DFT results

| formula | symmetry | system | theory | remark | result | experimental value |
|---|---|---|---|---|---|---|
| (0001) lonsdaleite Si surface | - | film thickness: 19.1 Å, termination: H | DFT-PBE | - | γ (relative to bulk and molecular H2) 0.106 J/m² | - |
| Ta3Mn3Sb2 | Pmm2, no. 25 | - | DFT-r2SCAN | - | density of states within about 0.4 eV of the Fermi energy 0.799 states/eV per atom; electron spin polarization in an energy window around E_F 2.60 %; maximum spin magnetic moment on a single atom 3.240 μ_B | - |
| 4H-SnS2 | P63mc | sheet, 3 layers | PBE+D3(BJ) | - | cleaving energy 0.33 J/m² | - |
| WIrO4 | P-421m, no. 113 | - | DFT-PBEsol | - | density of states within about 0.4 eV of the Fermi energy 0.460 states/eV per atom | - |
| HfSnSi2O8 | I-4m2 | neutral O vacancy (2-fold site), 36-atom cell, from the pure elements | DFT (LDA) | doubtful: it includes the strain energy of another functional's geometry | formation energy E_f 6.24 eV | - |
| CaCdF4 | Pmmn, no. 59 | - | PET-MAD-S 1.6 (machine-learned potential) | without LO-TO splitting | top zone-centre optical mode 396 cm-1 | - |
| (110) zinc-blende AlAs surface | F-43m, no. 216 | 4.1 Å thick film | HSE06@PBE | - | E_vac − E_VBM 6.07 eV | AlAs (F-43m): ionisation energy 6 eV |
| MnIn2O4 | I41/amd, no. 141 | - | DFT-PBE | - | maximum spin magnetic moment on a single atom 3.991 μ_B | - |
| Mg2PCl | R3m, no. 160 | sulfur replacing chlorine (S_Cl), biaxially strained by +1.2% in the ordered crystal's own (0001) plane, 1 out of 7 | DFT-PBE | - | lattice constant a 4.302 Å; lattice parameter c 19.79 Å; ⟨d_NN⟩ (dopant site, 4-fold coordination) 2.502 Å; relative change in volume per atom 0.555 % | - |
| GeCrTe3 | R-3 | sheet, 1 layer | DFT-r2SCAN | - | electron effective mass 0.53 m₀ | - |
| TaWMo | I4mm | Nb substituting for Ta, 1 in 9 | PET-OMat-S (machine-learned potential) | - | substitution energy E_sub 0.20 eV | - |
| YBiI6 | R3, no. 146 | - | PET-OMat-S (machine-learned potential) | doubtful: it includes the strain energy of another functional's geometry | formation energy per atom -1.09 eV per atom | - |
| HfZrGe2O8 | I-4, no. 82 | neutral germanium-site vacancy (V_Ge) (site 1 of 2), supercell of 24 atoms | HSE06@PBE | - | calculated largest energy gap near the Fermi level 3.360 eV; calculated electronic gap between occupied and empty levels 1.988 eV; total magnetic moment per cell 4 μ_B; maximum spin magnetic moment on a single atom 0.430 μ_B | - |
| (110) elpasolite Rb2KCrF6 surface | - | 12.7 Å thick film | DFT-PBE | - | magnetic moment 0.30 μ_B/atom | - |
| BiInSe3 | C2/m, no. 12 | nanosheet, number of layers: 2 | PBE+D3(BJ) | - | cleaving energy 0.38 J/m² | - |
| (001) scheelite-type PbMoO4 surface | - | 9.2 Å thick film | HSE06@PBE | - | conduction band minimum below the vacuum level 3.93 eV | - |